Formula  Symmetry  System  Method  Energy of a vacancy of Zn with the RPA's correction [eV]
ZnBe3Te4  I-42m  neutral Zn vacancy  r²SCAN+rVV10 with the RPA's correction  3.09